C₇H₈O₉PbS in P1̄
functional: hybrid DFT (HSE06)
calculated VBM–CBM gap: 4.27 eV